Computed values

* vapor-phase conversion of TaI$_{5}$ to Ta(N(CH$_{3}$)$_{2}$)I4 by ligand exchange with SiH$_{3}$N(CH$_{3}$)$_{2}$ (byproduct SiH$_{3}$I): r2SCAN-D4//ωB97X-D3(BJ) (remark: not checked against measurements) ΔH‡ (298 K, singlet path, vs. separated reactants) 49.2 kJ/mol
* bimolecular gas-phase addition step HCl + VOCl$_{3}$ → V(OH)Cl$_{4}$: ωB97M-V//ωB97X-D3(BJ) (remark: not checked against measurements) ΔH‡ (298 K, singlet path, vs. separated reactants) 121.2 kJ/mol